Calculated properties

According to DFT-r2SCAN, the 84 O atoms in indium zinc oxide (amorphous, 1 In per 2 Zn) (quenched structure 5, no defects) (remark: not checked against measurements; a learned potential made the glass) has a mean initial-state O 1s core-level shift (CLS) of the 6 sites with 2 In and 1 Zn nearest neighbours, relative to the mean binding energy of all O sites of -0.41 eV, a mean initial-state O 1s core-level shift (CLS) of the 22 sites with 2 In and 2 Zn nearest neighbours, relative to the mean binding energy of all O sites of 0.04 eV, a mean initial-state O 1s core-level shift (CLS) of the 10 sites with 3 In and 1 Zn nearest neighbours, relative to the mean binding energy of all O sites of -0.01 eV, a mean initial-state O 1s core-level shift (CLS) of the 27 sites with 1 In and 3 Zn nearest neighbours, relative to the mean binding energy of all O sites of 0.05 eV and an O 1s XPS binding energy shift from the all-O average (initial-state approximation, mean of the 12 sites coordinated to 4 Zn) of 0.14 eV. At the HSE06 on r2SCAN+rVV10 geometries level, t-ZrO<sub>2</sub>:Ba (P42/nmc) with 6.25% Ba on the cation sublattice and 3.12% charge-compensating V_O on the O sublattice (ε<sub>xx</sub> = ε<sub>yy</sub> = +2% referred to the polar phase's (111) plane, this phase's own lowest-energy orientation, one SQS realization, Zr<sub>30</sub>Ba<sub>2</sub>O<sub>62</sub>) (remark: the same calculation in r2SCAN+rVV10 missed its lab check; the polar phase is strongly distorted; the tetragonal cell is distorted, and is tetragonal only on average) shows an energy relative to the polar orthorhombic Pca2_1 film of -8.6 meV per formula unit. According to RPBE//r2SCAN+rVV10, the reaction Al(NMe2)2* + F* → Al vacancy + AlF(NMe2)2(g) at a top Al atom (originally bonded to 5 F) on α-AlF<sub>3</sub>(11-20) (1.39 nm² surface cell) (remark: not checked against measurements; a state may be metastable) has an energy cost of releasing the etch product from the surface into the gas phase of 1.47 eV. According to ωB97M-V//r2SCAN+rVV10, the reaction Ti(tfac)2* + Htfac(g) → Ti(tfac)3* + H* (on O) (tfac = trifluoroacetylacetonate) at a top Ti atom (originally bonded to 5 O) on bare anatase TiO2(101) (1.55 nm² cell) (remark: not checked against measurements; a state may be metastable; crowded by its periodic images) has a ligand uptake energy (negative = exothermic) of -0.87 eV. At the DFT-r2SCAN level, an Ag substitutional on In (Ag<sub>In</sub>) in cubic In<sub>2</sub>O<sub>3</sub> (at the In site with 6 O neighbors (average distance 2.19 Å), spin moment 0 μB in the 0 charge state and 1 μB in the -1 charge state) (remark: such values missed their lab check) shows a Franck–Condon shift d<sub>FC</sub> in charge state 0, from the geometry of charge state -1 of 0.77 eV, a Huang–Rhys factor in charge state 0, starting from the geometry of charge state -1 of 17, an effective phonon energy at charge 0, 0/-1 configuration coordinate of 40 meV, a Franck–Condon shift d<sub>FC</sub> in charge state -1, from the geometry of charge state 0 of 0.87 eV, a Huang–Rhys factor in charge state -1, starting from the geometry of charge state 0 of 20 and an effective phonon energy at charge -1, 0/-1 configuration coordinate of 38 meV. According to optB86b-vdW, a van der Waals stack of 3 WSe<sub>2</sub> monolayers in an AbA–BaB–AbA arrangement (stacking listed bottom to top, anions in uppercase) (remark: not checked against measurements; sensitive to the choice of valence shells) has an interlayer binding energy E<sub>b</sub> per interface of 25.35 meV/Å^2. At the ωB97M-V/SMD//B3LYP-D4 level, CH<sub>3</sub>COOH(aq) + SiF<sub>3</sub>(OSiH<sub>3</sub>)(aq) → SiF<sub>3</sub>(OC(O)(CH<sub>3</sub>))(aq) + SiH<sub>3</sub>(OH)(aq) (non-ionized species at 1 mol·L⁻¹ in pure water, solvent not modeled explicitly) (remark: checked against only a few measurements) shows a Gibbs free energy of reaction at 25 °C of 41.3 kJ mol⁻¹ and an electronic energy of reaction of 41.4 kJ mol⁻¹. At the DFT-HSE06 level, interstitial W in orthorhombic Sb2Se3 in Pnma (with the pure elements as reservoirs) (remark: a lower state may be missing; the guest may have taken a host atom's site; a hybrid suits this metal reservoir poorly; not checked against measurements) shows a formation energy at the VBM for charge state +2 of 0.39 eV. At the PBEsol ΔSCF on r2SCAN+rVV10 geometries level, a C atom (in C3H9Si; bonded to 3 H and Si; C-Si 1.86 Å; one of 2 alike) of reacted SiMe3Cl (split into C3H9Si (on O) and Cl (on Zn)) on bare wurtzite ZnO(10-10) (coverage 0.75 per nm²) (remark: its lab check passed, but had no case like this; other products may be lower) shows a binding energy E<sub>b</sub> of the carbon 1s level with respect to the vacuum level of the surface without adsorbates (calibrated to one measured line) of 289.10 eV. At the DFT-HSE06 level, Ba on Hf's site next to interstitial F in monoclinic HfO2 in P21/c (charge 0, spin 1/2, about C1 symmetry, nucleus: Hf with 7 O at 2.05 to 2.19 Å, 2.08 Å from the atom with the most spin) (remark: a lower, rearranged state exists) shows a spin density integrated over the atom's Voronoi cell of -0.019 electrons, a s contribution to the site's PAW-sphere spin magnetisation of -0.001 electrons, a PAW-sphere p spin population of the atom of -0.001 electrons and a d-orbital spin population in the atom's PAW sphere of -0.019 electrons. At the DFT-r2SCAN level, a Ga atom (bonded to 5 O; to 4 O without the defect; 2.50 Å from the defect) at an O vacancy (charge +2; the missing O was bonded to 3 Ga; nearest metals Ga at 1.7 Å, Ga at 2.1 Å, Ga at 2.2 Å, Ga at 2.5 Å and Ga at 3.3 Å) in indium gallium oxide (amorphous, 1 In per 5 Ga) (remark: not checked against measurements; a learned potential made the glass; without the cell's charged background, about 0.2 eV higher per unit of positive charge; with the core hole its sign may differ) shows an initial-state gallium 1s core-electron binding energy minus its mean value in the film without defects of -0.65 eV and an initial-state Ga 1s core-level shift (CLS) from the same atom's binding energy in the pristine structure of -0.40 eV. At the r2SCAN ΔSCF level, the Zn-Te pair (Zn<sub>Ga</sub>–Te<sub>As</sub>) in CuAu-I ordered InGaAs<sub>2</sub> (In and Ga in alternate (001) planes (the real alloy is mostly random), charge 0, atom: Te with 1 Ga at 2.69 Å, 1 Zn at 2.74 Å and 2 In at 2.82 to 2.83 Å, part of the defect) (remark: such values missed their lab check, which had only other elements; one k-point can split like atoms by about 0.3 eV) shows a Te 3d binding energy minus that of tellurium substituting for arsenic in charge state +1 of -0.39 eV, an initial-state contribution to the Te 3d core-level shift relative to substitutional Te on the As site in charge state +1 of -0.43 eV and a final-state component of the Te 3d CLS (vs. Te_As with q = +1) of 0.04 eV. According to binary-encounter-Bethe (BEB) theory on G0W0 levels//ωB97X-D3(BJ), gaseous CBr (name: bromomethylidyne radical) (remark: not checked against measurements) has a total cross section for ionization by electron impact at 10 eV of 0.0711 Å², a total cross section for ionization by electron impact at 12 eV of 0.247 Å², a total cross section for ionization by electron impact at 15 eV of 1.08 Å², a total cross section for ionization by electron impact at 20 eV of 2.55 Å², a total cross section for ionization by electron impact at 30 eV of 4.46 Å² and a total cross section for ionization by electron impact at 50 eV of 5.84 Å². According to DD-PBE0 on r2SCAN geometries, an extra Ir atom in amorphous ZrO2 (charge +2, Fermi level at mid-gap, mean over cells' lowest sites) (remark: not checked against measurements; a learned potential made the glass) has a dissolution energy with respect to a free Ir atom of -4.37 eV. At the HSE06 on r2SCAN geometries level, an O atom (bonded to 4 Zn; 2.99 Å from the defect) at interstitial H (charge -1; as H on metal; nearest metals Zn at 1.7 Å, Zn at 2.0 Å, Zn at 2.4 Å, Zn at 2.5 Å and Zn at 2.9 Å) in gallium zinc oxide (amorphous, 1 Ga per 5 Zn) (remark: such values missed their lab check; a learned potential made the glass; usually not the lowest form at this charge) shows a nuclear quadrupole coupling constant C_Q of ¹⁷O of -1.24 MHz. According to HSE06 on r2SCAN geometries, a Zn atom (bonded to 4 O; 2.10 Å from the defect) at an O vacancy (charge +2; the missing O was bonded to 1 In, 1 Ga and 1 Zn; nearest metals Ga at 2.1 Å, Zn at 2.1 Å, In at 2.2 Å, Ga at 3.1 Å and Ga at 3.3 Å) in amorphous phase of In-Ga-Zn-O with 3:2:1 cation stoichiometry (remark: such values missed their lab check; a learned potential made the glass) has a ⁶⁷Zn C_Q of 24.0 MHz. According to harmonic transition-state theory on rev-vdW-DF2, the surface reaction SiCl<sub>4</sub>* → SiCl<sub>3</sub>* + Cl* over Si-terminated NiSi<sub>2</sub>(111) with a preadsorbed Cl density of 5.2 per nm² (surface cell area 1.15 nm²) (remark: this method missed its lab check on clean surfaces' barriers) has a log10 k<sub>fwd</sub> (s⁻¹) at 200 °C of -1.0, a log10 k<sub>fwd</sub> (s⁻¹) at 300 °C of 1.4, a log10 k<sub>fwd</sub> (s⁻¹) at 400 °C of 3.1, a log10 of the reverse reaction rate per site in s⁻¹ at unit coverages and 300 °C of -0.2 and a log10 of the probability of reaction per impinging gas molecule at 300 °C, provided the layer does not block it of -9.9. At the r2SCAN+rVV10 level, a Mg substitutional on Mo (Mg<sub>Mo</sub>) in 2H-MoTe<sub>2</sub> in No. 194 (remark: this charge state isn't settled) shows a magnesium Bader net charge at a total defect charge of 0 of 1.62 e and a magnesium Bader net charge at a total defect charge of -1 of 1.63 e. At the r2SCAN on r2SCAN+rVV10 geometries level, an O atom (in CO; bonded to C; one of 2 alike) of the adsorbed product of the step Co(C5H5)(CO)* → Co(C5H5)* + CO* (earlier: CoCp(CO)2 dissociates at its bond to CO) on bare Pt(111) (coverage 0.94 per nm²) (remark: the program warned about the relaxation's electronic state; the product may have lower forms) shows a ground-state q<sub>Bader</sub>(O) of -1.10 e, a QTAIM charge of O in the presence of the core hole, including the hole's charge of -0.72 e and a ΔN<sub>Bader</sub> of the adsorbate (core-hole state minus ground state, overestimates charge transfer) of 0.89. At the PBEsol on HSE06 geometries level, the vacancy-Be pair (V<sub>N</sub>–Be<sub>Al</sub>) in AlN (charge -1, spin 1/2, about Cs symmetry, nucleus: N with 4 Al at 1.88 to 1.90 Å, 1.9 Å from the atom with the most spin) shows a ¹⁴N isotropic hyperfine coupling constant of 17.3 MHz, a dipolar hyperfine coupling T of ¹⁴N (A∥ = A<sub>iso</sub> + 2T) of 1.40 MHz, a C<sub>Q</sub>(¹⁴N) of 0.14 MHz and a spin density integrated over the atom's Voronoi cell of 0.034 electrons. According to harmonic transition-state theory on rev-vdW-DF2, the SiHCl<sub>2</sub>–H bond-breaking step SiH<sub>2</sub>Cl<sub>2</sub>* → SiHCl<sub>2</sub>* + H* on Si-terminated CoSi<sub>2</sub>(111) with 3.6 CO nm⁻² preadsorbed (surface cell area 1.12 nm²) (remark: this method missed its lab check on clean surfaces' barriers) has a log10 k<sub>fwd</sub> (s⁻¹) at 200 °C of 4.0, a log10 k<sub>fwd</sub> (s⁻¹) at 300 °C of 5.4, a log10 k<sub>fwd</sub> (s⁻¹) at 400 °C of 6.4, a log10 of the reverse reaction rate per site in s⁻¹ at unit coverages and 300 °C of 2.5 and a log10 of the probability of reaction per impinging gas molecule at 300 °C, provided the layer does not block it of -6.7. According to DFT-r2SCAN, an In atom (bonded to 5 O; 3.14 Å from the defect) at an O vacancy with one H 2.5 Å away (charge -1; as H on metal; the missing O was bonded to 4 In; the metals nearest to the vacant site are In at 1.9 Å, In at 2.0 Å, In at 2.0 Å, In at 2.4 Å and In at 3.7 Å) in amorphous phase of In-Ga-Zn-O with 4:1:1 cation stoichiometry (remark: not checked against measurements; a learned potential made the glass; the structure isn't a minimum in HSE06; it may ionize in a larger cell; metals trap two of the electrons, and in HSE06 such forms are almost never as stable as charge +1; includes a lasting rearrangement of the glass; without the cell's charged background, about 0.2 eV higher per unit of positive charge; with the core hole its sign may differ) has an initial-state indium 1s core-electron binding energy minus its mean value in the film without defects of 0.48 eV and an initial-state In 1s core-level shift (CLS) from the same atom's binding energy in the pristine structure of -0.05 eV. At the DFT-r2SCAN level, interstitial N at the perfect screw dislocation in Ge in Fd-3m (Burgers vector 1/2⟨110⟩, line along ⟨110⟩, core structure: glide set, reconstructed with a double period, one defect per 16.1 Å of line) (remark: this method missed its lab check in Si) shows a binding energy to the dislocation (positive = attractive) at a Fermi level 0.05 eV above the VBM of 1.88 eV and a binding energy to the dislocation (positive = attractive) at a Fermi level 0.15 eV above the VBM of 1.96 eV. According to HSE06 (partly with r2SCAN force constants) + T-matrix and Boltzmann transport, Cl at an interstitial site (Cl<sub>i</sub>) in GaAs (defect charge +1, concentration 1e20 cm⁻³, carrier-phonon scattering not included) (remark: the same calculation in r2SCAN missed its lab check on dopants that give free carriers; the defect's scattering is probably a little low; from a small supercell, whose images affect the defect strongly; rough, as an atom is too loosely held to be harmonic) has a κ<sub>L</sub> (300 K, massless defect, IFC perturbation only) of 27.1 W m⁻¹ K⁻¹. According to binary-encounter-Bethe (BEB) theory on G0W0 levels//ωB97X-D3(BJ), gaseous BHFCl (name: chlorofluoroborane) (remark: not checked against measurements) has an electron ionization (EI) cross-section peak energy of 83 eV. At the RPBE on rescaled PBEsol geometries level, a freestanding [2-1-10]-oriented nanowire, 1.52 nm in diameter, of Co in No. 194 (43 atoms/cell) (remark: this method missed its lab check on elements' work functions) shows a WF of 4.45 eV. According to PBEsol on HSE06 geometries, the Y-F pair (Y<sub>Hf</sub>–F<sub>O</sub>) in HfZrO<sub>4</sub> in No. 7 (polar orthorhombic phase, Hf and Zr in alternate (001) planes, charge +1, spin 1/2, on the O site with 2 Hf and 1 Zr at a mean 2.11 Å, about C1 symmetry, nucleus: Zr with 7 O at 2.05 to 2.24 Å, 2.17 Å from the atom with the most spin) (remark: a lower, rearranged state exists; the isotropic part is numerically unsure by about 3 MHz; the isotropic part lacks core polarization) has an isotropic component of the ⁹¹Zr hyperfine tensor of 8.64 MHz. According to HSE06 on r2SCAN geometries, an O atom (bonded to 2 In and 2 Zn; 3.79 Å from the defect) at an O vacancy with one H 3.4 Å away (charge -1; as H on metal; the missing O was bonded to 3 In and 1 Zn; the metals nearest to the vacant site are Zn at 1.6 Å, In at 1.9 Å, In at 1.9 Å, In at 2.8 Å and In at 3.4 Å) in indium zinc oxide (amorphous, 1 In per 1 Zn) (remark: such values missed their lab check; a learned potential made the glass; it may ionize in a larger cell; metals trap two of the electrons, and in HSE06 such forms are almost never as stable as charge +1) has a nuclear quadrupole coupling constant C_Q of ¹⁷O of 4.93 MHz. At the transition-state theory on r2SCAN+rVV10 level, a single Co adatom on Cu(111) with Sn in a quarter of its top layer (remark: not checked against measurements; the added element's arrangement is assumed) shows a surface-diffusion hop rate per path, lowest-barrier direction, 25 °C of 25000 s⁻¹, a surface-diffusion hop rate per path, lowest-barrier direction, 100 °C of 1.1e+06 s⁻¹, a surface-diffusion hop rate per path, lowest-barrier direction, 250 °C of 7.4e+07 s⁻¹ and a surface-diffusion hop rate per path, lowest-barrier direction, 400 °C of 7.8e+08 s⁻¹. At the HSE06 ΔSCF on r2SCAN geometries level, a Zn atom (neighbours O at 1.93, 1.94, 1.97 and 2.03 Å; nearest metal Ga at 2.83 Å; 3.93 Å from the defect) at interstitial H (charge +1; as a hydroxyl; nearest metals Ga at 2.4 Å, In at 2.5 Å, In at 2.5 Å, Zn at 2.7 Å and Ga at 2.9 Å) in amorphous phase of In-Ga-Zn-O with 1:3:2 cation stoichiometry (remark: not checked against measurements; a learned potential made the glass; without the cell's charged background, about 0.2 eV higher per unit of positive charge) shows a Zn 2p core-level shift (CLS) from the mean Zn binding energy in the pristine film of 0.05 eV. According to DD-PBE0 on HSE06 geometries, the K-B pair (K<sub>i</sub>–B<sub>Si</sub>) in α-quartz SiO<sub>2</sub> (charge +1, spin 1/2, about C1 symmetry, nucleus: Si with 4 O at 1.60 to 1.62 Å, 3.78 Å from the atom with the most spin) (remark: the isotropic part lacks core polarization) has a ²⁹Si a<sub>iso</sub> of 1.77 MHz and a ²⁹Si dipolar hyperfine coupling T (A∥ = a<sub>iso</sub> + 2T) of -0.32 MHz. At the DFT-r2SCAN level, O interstitial in low-density amorphous InGaZnO<sub>4</sub> (5.53 g/cm³) (where the defect of charge 0 is a peroxide species, first O coordinated to Ga at 1.87 Å and Zn at 1.95 Å, second to Zn at 1.96 and 2.19 Å) (remark: a learned potential made the glass; not checked against measurements, and a related check on crystals missed; the RPA puts such levels lower in energy; one site in one model; includes a lasting rearrangement of the glass) shows a (0/2-) CTL below the CBM of 1.39 eV.